Computed values

1. Sr$_2$VO$_9$As$_2$ (Cc, No. 9): r²SCAN+U shifted to the HSE06 gap n (λ = 589 nm, E at 19° to c) 1.84, refractive index along the b axis at 589 nm 1.85, 589 nm refractive index along an indicatrix axis inclined at 50° to a 1.93
2. C$_{16}$H$_{19}$ClFN (P-1, No. 2): r²SCAN+rVV10 shifted to the HSE06 gap refractive index for 589 nm light polarised at an angle of 41° to the b-axis 1.60, n (λ = 589 nm, E at 11° to c) 1.80, 589 nm refractive index along an indicatrix axis inclined at 22° to a 1.82
3. ordered CuAlTe$_{1.5}$Se$_{0.5}$ (C2, No. 5): r²SCAN+rVV10 shifted to the HSE06 gap refractive index along the b axis at 589 nm 3.08, refractive index at 589 nm nearly normal to the ab plane 3.10, 589 nm refractive index along an indicatrix axis inclined at 8° to a 3.13
4. CsV2AsO8 (P-3): r²SCAN shifted to the HSE06 gap ordinary index n$_o$ at 589 nm (E ⊥ c) 1.91, c-axis refractive index at 589 nm 1.98
5. WOBr$_4$ (I4/m, No. 87): r²SCAN+rVV10 shifted to the HSE06 gap ordinary index n$_o$ at 589 nm (E ⊥ c) 4.58, c-axis refractive index at 589 nm 3.45
6. α-Zr$_2$N$_2$S: r²SCAN shifted to the HSE06 gap ordinary index n$_o$ at 589 nm (E ⊥ c) 3.00, c-axis refractive index at 589 nm 2.96
7. C6H6CdN8O4 (C2/c): r²SCAN+rVV10 shifted to the HSE06 gap refractive index along the b axis at 589 nm 1.62, refractive index at 589 nm nearly normal to the ab plane 1.66, 589 nm refractive index along an indicatrix axis inclined at 4° to a 1.78
8. IrNa$_2$K$_2$O$_4$ (P2$_1$/c, No. 14): r²SCAN shifted to the HSE06 gap n (λ = 589 nm, E at 9° to c) 1.91, refractive index along the b axis at 589 nm 2.03, refractive index at 589 nm nearly normal to the bc plane 2.12
9. h-BN: r²SCAN+rVV10 shifted to the HSE06 gap ordinary index n$_o$ at 589 nm (E ⊥ c) 2.12, c-axis refractive index at 589 nm 1.69; vs measured: refractive index 2.08 (hexagonal graphite-type, at 589 nm, in the basal plane), refractive index 1.66 (hexagonal, along c, nominally at 540-590 nm)
10. BaPtCm$_2$O$_5$ (P4/mbm, No. 127): r²SCAN shifted to the HSE06 gap ordinary index n$_o$ at 589 nm (E ⊥ c) 2.36, c-axis refractive index at 589 nm 2.41
11. K2CuTaSe4 (Fddd): r²SCAN+rVV10 shifted to the HSE06 gap refractive index n along [100] at λ = 589 nm 2.59, refractive index along the b axis at 589 nm 2.43, c-axis refractive index at 589 nm 2.35
12. In$_2$AgF$_7$ (R-3m, No. 166): r²SCAN shifted to the HSE06 gap ordinary index n$_o$ at 589 nm (E ⊥ c) 1.60, c-axis refractive index at 589 nm 1.61
13. NaLi$_2$CoCO$_7$P (P2$_1$, No. 4): r²SCAN+U shifted to the HSE06 gap refractive index along the b axis at 589 nm 1.59, 589 nm refractive index along an indicatrix axis inclined at 28° to a 1.64, n (λ = 589 nm, E at 22° to c) 1.67
14. C10H10Br4I2N2O2U (P-1): r²SCAN shifted to the HSE06 gap with spin–orbit coupling n (λ = 589 nm, E at 39° to c) 1.71, refractive index for 589 nm light polarised at an angle of 49° to the b-axis 1.90, 589 nm refractive index along an indicatrix axis inclined at 37° to a 2.11
15. HgSeHBr (Cm, No. 8): r²SCAN+rVV10 shifted to the HSE06 gap n (λ = 589 nm, E at 23° to c) 2.17, 589 nm refractive index along an indicatrix axis inclined at 57° to a 2.66, refractive index along the b axis at 589 nm 3.03
16. Sn$_4$Sr$_4$O$_{11}$ (P1, No. 1): r²SCAN shifted to the HSE06 gap refractive index at 589 nm nearly normal to the ab plane 2.18, 589 nm refractive index along an indicatrix axis inclined at 41° to a 2.69, refractive index for 589 nm light polarised at an angle of 43° to the b-axis 3.24
17. UPb$_2$Na$_2$Se$_6$ (C2/m, No. 12): r²SCAN+rVV10 shifted to the HSE06 gap RI (λ = 589 nm, ⊥ ab plane) 2.86, refractive index n along [100] at λ = 589 nm 3.73, refractive index along the b axis at 589 nm 3.88
18. Rb$_2$AsH (Cmcm, No. 63): r²SCAN+rVV10 shifted to the HSE06 gap refractive index n along [100] at λ = 589 nm 2.47, refractive index along the b axis at 589 nm 1.95, c-axis refractive index at 589 nm 2.47
19. Cu$_2$GdPrO$_2$Se$_2$ (P4mm, No. 99): r²SCAN shifted to the HSE06 gap ordinary index n$_o$ at 589 nm (E ⊥ c) 2.85, c-axis refractive index at 589 nm 2.70
20. Cu$_2$BaCs$_2$F$_7$ (I4/mmm, No. 139): r²SCAN shifted to the HSE06 gap ordinary index n$_o$ at 589 nm (E ⊥ c) 1.47, c-axis refractive index at 589 nm 1.11
21. In$_4$Fr$_2$O$_7$ (P-31m, No. 162): r²SCAN shifted to the HSE06 gap ordinary index n$_o$ at 589 nm (E ⊥ c) 2.10, c-axis refractive index at 589 nm 2.07
22. MgBaSe$_2$ (Cmcm, No. 63): r²SCAN+rVV10 shifted to the HSE06 gap refractive index n along [100] at λ = 589 nm 2.33, refractive index along the b axis at 589 nm 2.32, c-axis refractive index at 589 nm 2.29
23. Rb2(SH)I (P21/m): r²SCAN+rVV10 shifted to the HSE06 gap n (λ = 589 nm, E at 29° to c) 1.72, refractive index along the b axis at 589 nm 1.73, 589 nm refractive index along an indicatrix axis inclined at 20° to a 1.74
24. SnBeSb$_2$ (I-42d, No. 122): r²SCAN+rVV10 shifted to the HSE06 gap ordinary index n$_o$ at 589 nm (E ⊥ c) 5.19, c-axis refractive index at 589 nm 4.31
25. U$_2$YCs$_3$Se$_6$ (C2/m, No. 12): r²SCAN+rVV10 shifted to the HSE06 gap refractive index for 589 nm light polarised at an angle of 22° to the b-axis 1.96, 589 nm refractive index along an indicatrix axis inclined at 23° to a 2.13, refractive index at 589 nm nearly normal to the ab plane 2.27
26. FeLa$_6$Cl$_{11}$ (C2/m, No. 12): r²SCAN+rVV10 shifted to the HSE06 gap n (λ = 589 nm, E at 6° to c) 2.32, refractive index along the b axis at 589 nm 2.76, refractive index at 589 nm nearly normal to the bc plane 3.06
27. TaS$_2$Br (Cmcm, No. 63): r²SCAN+rVV10 shifted to the HSE06 gap refractive index n along [100] at λ = 589 nm 3.53, refractive index along the b axis at 589 nm 2.76, c-axis refractive index at 589 nm 3.41
28. La2Zr2O7 (Cmc21): r²SCAN shifted to the HSE06 gap refractive index n along [100] at λ = 589 nm 2.08, refractive index along the b axis at 589 nm 2.06, c-axis refractive index at 589 nm 2.05
29. PaSr$_2$Rb$_3$S$_6$ (C2/m, No. 12): r²SCAN+rVV10 shifted to the HSE06 gap RI (λ = 589 nm, ⊥ ab plane) 2.09, refractive index along the b axis at 589 nm 2.14, refractive index n along [100] at λ = 589 nm 2.14
30. CsRbCdBr4 (P21/m): r²SCAN+rVV10 shifted to the HSE06 gap 589 nm refractive index along an indicatrix axis inclined at 37° to a 1.76, refractive index along the b axis at 589 nm 1.76, n (λ = 589 nm, E at 15° to c) 1.78
31. Al3Te3I (Pnma): r²SCAN+rVV10 shifted to the HSE06 gap refractive index n along [100] at λ = 589 nm 2.80, refractive index along the b axis at 589 nm 2.82, c-axis refractive index at 589 nm 2.72
32. Pr3Mn2Sb3O14 (R-3m): r²SCAN+U shifted to the HSE06 gap ordinary index n$_o$ at 589 nm (E ⊥ c) 2.02, c-axis refractive index at 589 nm 2.03